Simulation summary

Ca2NiCoN2 (P4_2/mnm, tetragonal) | r²SCAN | saturation magnetisation μ_0M_s 0.13 T | electron spin polarisation at εF 99 %
Ta12NbO33 (C2, monoclinic) | r²SCAN | saturation magnetisation μ_0M_s 0.018 T | electron spin polarisation at εF -69 %